DFT results

compound; symmetry; functional; remark; E_f [eV per atom]
Ga2Al2GeO8; C2/m; MACE-MPA-0 (machine-learned potential); -; -2.40
TaMoCo6; P4/mmm; DFT-LDA; doubtful; -0.24
InGa5Sc2N8; P-42m; MACE-MPA-0 (machine-learned potential); -; -0.66
K3TaBi2O9; P4/mmm; TPSS; doubtful: it includes the strain energy of another functional's geometry; -1.61